{"formula": "amorphous SiO2 with 4.1 OH/nm²", "case": "Mo(CO)6 adsorbed on a full inhibitor layer of pivalic acid (bound by tBuCOOH + OH* → C5H9O2* + H2O; 2.8 per nm²), less one molecule per cell,, 1.45 nm² cell", "xc": "transition-state theory on rev-vdW-DF2//r²SCAN+rVV10", "remark": "not checked against measurements; one patch of a glass that a learned potential made; the slab has a lower form; with estimated vibrations", "Arrhenius activation energy for molecular desorption (250 °C) [eV]": 0.46, "log10 of the molecular desorption rate constant in s⁻¹ at 150 °C": 10.9, "log10 of the molecular desorption rate constant in s⁻¹ at 250 °C": 12.0, "log10 of the molecular desorption rate constant in s⁻¹ at 350 °C": 12.7}